{"formula": "SnVS3Se", "sg": "P3m1, #156", "xc": "rVV10", "formation energy [eV per atom]": -0.43}
{"formula": "CaMgAg2Au3", "sg": "C2", "xc": "r2SCAN", "formation energy [eV per atom]": -0.48}
{"formula": "MnPdAuFe", "sg": "I-4m2, #119", "xc": "PET-OMat-S (machine-learned potential)", "formation energy [eV per atom]": -0.02}
{"formula": "MoCu2Se4", "sg": "I-42m, #121", "xc": "r2SCAN+rVV10", "formation energy [eV per atom]": -0.40}
{"formula": "Bi2Sb2Te3S3", "sg": "Pm, #6", "xc": "r2SCAN+D3(BJ)", "formation energy [eV per atom]": -0.26}
{"formula": "Al5N2P2Sb", "sg": "I-4m2", "xc": "revTPSS", "remark": "doubtful: it includes the strain energy of another functional's geometry", "formation energy [eV per atom]": -0.49}
{"formula": "C10H6Br6N2O2", "sg": "P-1", "xc": "HSE06+D3(BJ)", "remark": "doubtful: it includes the strain energy of another functional's geometry", "formation energy [eV per atom]": -0.16}
{"formula": "ordered Cs2.5K0.5Sb", "sg": "P-6m2, #187", "xc": "SevenNet-0 (machine-learned potential)", "formation energy [eV per atom]": -0.42}
{"formula": "Al2In5P5As2", "sg": "Imm2, #44", "xc": "SevenNet-0+D3(BJ) (machine-learned potential)", "formation energy [eV per atom]": -0.27}
{"formula": "CrV2ZrC4", "sg": "R3m, #160", "xc": "MACE-MPA-0 (machine-learned potential)", "formation energy [eV per atom]": -0.34}
{"formula": "Mo2ZrHfN4", "sg": "P3m1, #156", "xc": "RPA@r2SCAN", "remark": "doubtful: it includes the strain energy of another functional's geometry", "formation energy [eV per atom]": -0.68}
{"formula": "Be2Si2P3Bi", "sg": "C2", "xc": "r2SCAN", "formation energy [eV per atom]": -0.19}
{"formula": "Ag3O2", "sg": "R-3m, #166", "xc": "LDA", "remark": "doubtful: it includes the strain energy of another functional's geometry", "formation energy [eV per atom]": -0.11}
{"formula": "AlAg6Zr", "sg": "P4/mmm, #123", "xc": "r2SCAN+SOC", "formation energy [eV per atom]": 0.00}
{"formula": "TiCr2", "sg": "Fd-3m", "xc": "MACE-MPA-0 (machine-learned potential)", "formation energy [eV per atom]": -0.11}
{"formula": "Pb2NiCoZr2", "sg": "P-4m2, #115", "xc": "PBEsol", "formation energy [eV per atom]": -0.32}